Task: estimate the rev-vdW-DF2 result for *SiH₂Br₂ → *SiHBr₂ + *H on NbSi₂(101̄2) (Si-terminated) (remark: it probably has a faster way to split).
Answer: length of the breaking Si-H bond in the transition state 1.90 Å, magnitude of the TS imaginary frequency with the slab atoms held fixed 311 cm^-1 and net adsorbate charge at the transition state from Bader analysis -0.70 e

Q: What does HSE06 on r²SCAN geometries give for an O atom (bonded to 1 Ga and 2 Zn; 3.90 Å from the defect) at an O vacancy holding one H (charge -1; as H on metal; the missing O was bonded to 3 In and 1 Zn; nearest metals Zn at 1.6 Å, In at 1.9 Å, In at 2.4 Å, In at 2.4 Å and Ga at 3.5 Å) in amorphous InGaZnO4 (remark: such values missed their lab check; a learned potential made the glass; metals trap two of the electrons, and in HSE06 such forms are almost never as stable as charge +1)?
A: The ¹⁷O quadrupolar coupling constant C_Q is 5.98 MHz.

Q: What does HISS give for an H interstitial near the interface of fully strained Al₀.₂₅Ga₀.₇₅N on GaN(0001) (in GaN, 5.3 Å from the Ga-face GaN(0001)/Al₀.₂₅Ga₀.₇₅N interface (no. 1), bonded to 1 N for q = +1 and 3 Ga for q = -1) (remark: one site in one model; the same calculation in HSE06 missed its lab check)?
A: The Hubbard U of the defect level, U_eff, with q = 0 as the middle charge state is -1.87 eV.

Task: estimate the ωB97M-V without VV10//ωB97X-D3(BJ) result for gaseous GeOF (name: fluorooxogermanium) (remark: not checked against measurements).
Answer: isotropic static electronic polarizability 5.68 Å3